Calculated properties

Br replacing O (Br$_{O}$) in Mg$_{2}$SiO$_{4}$ [Fd-3m, cubic] (sublattice concentration 1/32) was studied in r2SCAN-L, where its net spin moment of the cell equals 1 μB and its largest spin moment on one atom equals 0.226 μB.
The (100) surface of Zr2WSi2 [P4/mbm] (13.3 Å film) was studied in PBEsol, where its surface energy equals 2.74 J/m2.
Within HSE06, ordered Mg$_{0.75}$Zn$_{0.25}$O [Imm2, orthorhombic] is found to have a lattice constant a of 3.479 Å, a lattice constant b of 8.478 Å, a lattice constant c of 6.014 Å, a density of 3.787 g/cm³, a mean distance to the nearest neighbour of 2.004 Å and a shortest distance between two atoms of 1.996 Å.
V$_{2}$TaN [C2/m, monoclinic] was studied in PBEsol, where its density of states within about 0.2 eV of the Fermi level equals 0.585 states/eV per atom and its mean Fermi velocity equals 3.255 10⁵ m/s.
Within HSE06, the (100) surface plane of ordered Cd$_{0.5}$Hg$_{0.5}$S [Pna2$_{1}$, orthorhombic] (14.3 Å thick film) is found to have an electron affinity of 4.60 eV.
A neutral In vacancy in InBPAs [Pmm2] (32-atom cell, from the pure elements) was studied in HSE06 (remark: doubtful: it includes the strain energy of another functional's geometry), where its defect formation energy equals 0.58 eV.
The (110) surface of CrCu8 [I4/mmm] (10.8 Å film) was studied in HSE06, where its work function equals 4.27 eV.
A neutral C-on-Ge antisite defect (C$_{Ge}$) in GeSi$_{3}$C [R-3m, rhombohedral] (supercell of 40 atoms) was studied in MS0, where its density of states within about 0.4 eV of the Fermi level equals 0.077 states/eV per atom.
Within HSE06, P replacing N (P$_{N}$) (site 3 of 3) in Nb$_{2}$Ti$_{2}$CN$_{3}$ [P4mm, tetragonal] (sublattice concentration 1/12) (remark: doubtful: the cell isn't fully relaxed) is found to have a density of states within about 0.4 eV of the Fermi level of 0.350 states/eV per atom.
The (11-20) surface plane of AlGa$_{4}$As$_{3}$Sb$_{2}$ [R3m, rhombohedral] (6.2 Å thick film) was studied in r2SCAN, where its ionization energy equals 5.15 eV.
Within optB86b-vdW, Mg$_{2}$BaS$_{3}$ [Immm, orthorhombic] (remark: doubtful: it includes the strain energy of another functional's geometry) is found to have an energy of formation of -1.84 eV/atom.
The (10-10) surface plane of C14 Laves phase Na$_{2}$K (12.7 Å thick film) was studied in PBEsol, where its surface energy equals 0.17 J/m2.
NiHf$_{2}$Si$_{3}$ [Fmmm, orthorhombic] was studied in r2SCAN, where its density of states within about 0.4 eV of the Fermi level equals 0.238 states/eV per atom.
ordered Hf$_{0.4}$Zr$_{0.6}$N [I4/mmm, tetragonal] was studied in vdW-DF2, where its density of states within about 0.2 eV of the Fermi level equals 0.334 states/eV per atom.
The (11-20) surface plane of Au$_{2}$Pd [R-3m, rhombohedral] (8.5 Å thick film) was studied in LDA, where its density of states within about 0.2 eV of the Fermi level equals 0.519 states/eV per atom.
The (010) surface of ZrPt4Pd [Cmcm] (11.9 Å film) was studied in r2SCAN+SOC, where its work function equals 4.74 eV.